Simulation summary

rev-vdW-DF2 gives CH3I on Al-terminated NiAl(100) a shortest bond from adsorbate I to surface Al of 2.75 Å, a C-H bond length within the adsorbate of 1.09 Å and a C-I bond length within the adsorbate of 2.25 Å.